Computed values

- Si(001) with an overlayer of SiO2 (model 2), Si atom (bonded to 4 O at 1.61 to 1.63 Å; 4.9 Å into the amorphous SiO2 from the interface) in a stack: HSE06 ΔSCF (remark: atoms' shifts narrowly missed their lab check; one small model of the interface; the frozen core made Si's shifts 12% too large in test molecules; includes this model's interface dipole) core-level shift (CLS) of Si 2p from its mean binding energy at interior sites of the silicon layer 4.26 eV